{"compound": "cubic SbNa3", "space_group": "Fm-3m", "system": "(110) surface, 5.3 Å film", "method": "PET-OMAD-S (machine-learned potential)", "specific surface energy [J m-2]": 0.3}
{"compound": "La2Au2SnAs(11-20) surface", "space_group": "P-6m2", "system": "t_film = 7.0 Å", "method": "PET-MAD-S 1.6 (machine-learned potential)", "specific surface energy [J m-2]": 1.0}
{"compound": "TiMo", "system": "film, in (010) orientation,, approx. thickness: 12 Å, orientation: {110} (parent cubic basis)", "method": "r²SCAN", "N(E) within ~0.2 eV of E_F [states/eV per atom]": 1.155}
{"compound": "InAlO3", "space_group": "R32", "system": "silicon substitutional on indium (Si_{In}), 1 of 8 replaced", "method": "GGA-PBEsol", "a-axis lattice constant [angstrom]": 5.138, "c [angstrom]": 13.66, "average nearest-neighbor distance at the 6-coordinate dopant site [angstrom]": 1.836, "volumetric strain based on volume per atom [%]": -1.670}
{"compound": "SrIn2As2", "space_group": "P63/mmc", "system": "phosphorus substitutional on arsenic (P_{As}), 1 of 12 replaced", "method": "GGA-PBEsol", "remark": "doubtful", "energy of substitution [eV]": 0.0}
{"compound": "TaFe3", "space_group": "Fm-3m", "method": "PET-OMat-S (machine-learned potential)", "bulk modulus B [GPa]": 176}
{"compound": "beta-V2O5", "space_group": "P21/m", "system": "two-dimensional crystal, 1-layer slab", "method": "r²SCAN", "ionization potential (IP) [eV]": 9.2}
{"compound": "Ga4AlAs5(100) surface", "space_group": "I-4", "system": "t_film = 9.1 Å", "method": "GGA-PBE", "average nearest-neighbour interatomic distance [angstrom]": 2.521, "film thickness t from the outermost nuclear positions [angstrom]": 8.957, "minimum atomic pair distance r_min [angstrom]": 2.468}
{"compound": "BaHgPb", "space_group": "C2/m", "method": "SCAN", "N(E) within ~0.4 eV of E_F [states/eV per atom]": 0.244}
{"compound": "Sn2GeSi", "space_group": "P3m1", "system": "boron substitutional on silicon (B_{Si}) (next to 1 Ge and 3 Sn), 1 of 8 replaced", "method": "GGA-PBEsol", "N(E) within ~0.4 eV of E_F [states/eV per atom]": 0.135}
{"compound": "CdMgTe2(11-20) surface", "space_group": "P3m1", "system": "t_film = 9.1 Å", "method": "r²SCAN", "specific surface energy [J m-2]": 0.3}
{"compound": "GaAl5As6", "space_group": "C2/m", "method": "GGA-PBE", "a-axis lattice constant [angstrom]": 13.76, "unit-cell parameter b [angstrom]": 3.782, "c [angstrom]": 8.937}